## Al1 Co1 O4 Zn1 (P4₁22), temperature: 300
Boltzmann equation in the hybrid HSE06 results
average κ_L at 300 K (HSE06, BTE): 37.82 W m-1 K-1
smallest principal value of the lattice thermal conductivity tensor at 300 K (HSE06): 36.9 W m-1 K-1
ratio of κ_L along the most conductive direction to that along the least conductive at 300 K (Boltzmann transport, HSE06): 1.07
average phonon broadening relative to mode frequency at 300 K from the BTE with the HSE06 hybrid functional: 0.53 %
proportion of lattice thermal conductivity due to interband phonon tunnelling at 300 K (Boltzmann transport, HSE06): 1.31 %